Calculated properties

With PBEsol, we obtain for the band of the Si-N stretch of NH bonded to Hf and Si (mixed with the motion of the slab's own bonds; one mode per cell) at the reacting site after the step N-H* + HfCl4 → N-HfCl3* + HCl on α-cristobalite SiO2(101) surface with 4.9 NH2/nm² (slab model with a cell area of 1.6 nm²) (remark: not checked against measurements; one of several forms of this termination; the product may have lower forms) an infrared intensity (per cell, field normal to the surface) of 39 km/mol.